Crystal  Case  Theory  Remark  Result
H-decorated Si dangling-bond defect (two Si-Si back bonds, one Si-O back bond) close to the Si(001)-HfO2 interface  depth 0.5 Å in the Si, upper (001) face against HfO2, interface 1  r2SCAN meta-GGA  one site in one model; a lower structure may be missing; the same calculation in HSE06 missed its lab check  energy gained on binding H from an interstitial site 7.9 Å deep in the Si (positive if bound), with EF at the Si valence-band maximum 2.34 eV; binding energy with respect to the hydrogen interstitial 7.9 Å deep in the silicon (positive when bound) for a Fermi level in the middle of the silicon band gap 2.72 eV; binding energy relative to interstitial H at a depth of 7.9 Å in the Si (positive if bound) with the Fermi level at the Si conduction band minimum 2.72 eV
gas-phase dissociative ionization e⁻ + Sn(OtBu)2 → Sn(OtBu)⁺ + OtBu + 2 e⁻  -  r²SCAN-D4//ωB97X-D3(BJ)  not checked against measurements  thermochemical threshold at 0 K 9.70 eV
electron-attachment-induced fragmentation of vapor-phase RuO2Cl2 into RuOCl2⁻ and neutral O  -  ωB97M-V//ωB97X-D3(BJ)  not checked against measurements; unsure, as CCSD(T) disagrees  thermochemical threshold at 0 K 0.27 eV
surface reaction cyclo[CH(SiH2)CHCHCHCH](ads) → Cp(ads) + SiH2(ads) on Si-terminated TiSi(210) (b < c < a setting)  -  harmonic transition-state theory on r²SCAN+rVV10//rev-vdW-DF2  the same calculation in rev-vdW-DF2 missed its lab check on barriers; the saddle is mainly another motion than the bond's breaking  log10 of the rate constant of the forward reaction in s⁻¹ at 200 °C 6.0; log10 of the rate constant of the forward reaction in s⁻¹ at 300 °C 7.2; log10 of the rate constant of the forward reaction in s⁻¹ at 400 °C 8.0; log10 kb (s⁻¹ per site, unit coverages) at 300 °C 3.4